Computed values

| Crystal | Space group | System | Functional | Remark | E$_{surf}$ [J m⁻²] |
|---|---|---|---|---|---|
| monoclinic KMg$_2$BiSe(001) surface | P2$_1$/m | - | r2SCAN+rVV10 | may be polar | 0.69 |
| ZnMoO4 | I-4 | (110) surface | DFT (r2SCAN) | - | 0.38 |
| tetragonal Os$_4$AlSi$_3$(110) surface | P4/mmm | - | DFT-PBEsol | - | 2.31 |
| trigonal SrScHf$_4$Pt$_4$Cu$_2$Sn$_5$Sb(0001) surface | P3m1 | - | DFT (r2SCAN) | - | 0.90 |
| tetragonal NaBiSe$_2$(103) surface | I4$_1$/amd | - | r2SCAN+rVV10 | - | 0.43 |
| cubic perovskite KBiO3 | Pm-3m | (310) surface | DFT (r2SCAN) | - | 0.91 |
| NaVO3 | R3c | (10-14) surface | DFT (r2SCAN) | may be polar | 1.72 |
| Ga4Al5BiSb6As2 | P1 | (10-6) surface | DFT (r2SCAN) | - | 0.61 |
| rhombohedral NaAgIn$_2$Se$_4$(11$\bar{2}$3) surface | R$\bar{3}$m | - | r2SCAN+rVV10 | - | 0.55 |
| trigonal Bi$_2$Ti$_2$O$_7$(01$\bar{1}$4) surface | P3$_2$ | - | DFT (r2SCAN) | - | 0.71 |
| monoclinic PSe(20$\bar{1}$) surface | P2$_1$/c | - | r2SCAN+rVV10 | - | 0.15 |
| cubic ordered W$_{0.5}$Mo$_{0.5}$Tc(211) surface | Fm$\bar{3}$m | - | DFT (r2SCAN) | - | 2.96 |
| TiVMoB6 | P6mm | (10-13) surface | DFT (r2SCAN) | - | 2.02 |
| hexagonal CuPS(10$\bar{1}$0) surface | P6$_1$ | - | r2SCAN+rVV10 | may be polar | 0.75 |
| rhombohedral HfZrOsPdSb$_2$(11$\bar{2}$0) surface | R3m | - | DFT-PBEsol | - | 1.75 |
| monoclinic LaCuTeSe(011) surface | P2$_1$/c | - | r2SCAN+rVV10 | - | 0.66 |